Crystal & Symmetry & Method & Remark & DOS within ~0.2 eV of E$_F$ [states/eV per atom] \\
\hline
SrCu$_2$As$_2$ & P$\bar{3}$m1 & optB88-vdW & - & 0.670 \\
Li$_3$SbTe$_4$ & Pm$\bar{3}$m & rSCAN & doubtful & 0.565 \\